Computed values

compound, symmetry, theory, result
Mn2Os(CN)6, P-31m, r2SCAN meta-GGA, volume 14.2 Å³ per atom
tetragonal La-1111, -, r2SCAN meta-GGA, calculated least direct gap 0.59 eV
LiLu2SbO6, P1, HSE06 hybrid DFT, calculated least direct gap 5.35 eV; density 7.36 g/cm³; energy above competing phases 32 meV/atom
Th-Cu-Ga compound ThCuGa, #186, r2SCAN meta-GGA, volume 20.9 Å³ per atom